Simulation summary

At the rev-vdW-DF2 level, Al(CH2CHCH2)(C2H5)2 adsorbed on Al/Rh-terminated RhAl(110) shows a nearest-neighbour Al_ads–Rh_surf distance of 2.56 Å, a shortest Al_ads–Al_surf distance of 2.63 Å, a nearest-neighbour C_ads–Rh_surf distance of 2.22 Å, a nearest-neighbour C_ads–Al_surf distance of 2.47 Å, a maximum Al–C bond distance in the adsorbate of 2.29 Å and a maximum C-C bond length within the adsorbate of 1.54 Å.